Formula; Space group; Method; Result
La2Bi4O9; C2, monoclinic; r2SCAN; theoretical Kane parameter E_p for the transition across the lowest direct bandgap 0.07 eV
Cu2CdO4; I41/a, tetragonal; r2SCAN; theoretical Kane parameter E_p for the transition across the lowest direct bandgap 0.00 eV
Mg3Cr2O7; Cmc21, orthorhombic; r2SCAN+U; "theoretical Kane parameter E_p for the transition across the lowest direct bandgap 0.01 eV; theoretical absorption onset offset E_onset − E_g 0.03 eV; birefringence (λ = 589 nm) 0.271; index of refraction at 589 nm 2.67"
ScAl2CON; P3m1, trigonal; r2SCAN; theoretical Kane parameter E_p for the transition across the lowest direct bandgap 0.02 eV